Compound  Theory  Remark  Result
CCHCHCHCHO* + O* -> CCHCHCHCO* + OH* on Ni (111)  RPBE//rev-vdW-DF2  -  ΔE‡ from the separately adsorbed reactants 1.48 eV
free-standing 1T-PtSe2 monolayer with an Co interstitial inside the layer  r²SCAN+rVV10  such values missed their lab check  trap level Et − Ev (1-/0) 1.22 eV; trap depth Ec − Et (1-/0) 0.35 eV; ε(0/-1) − E_vac -4.73 eV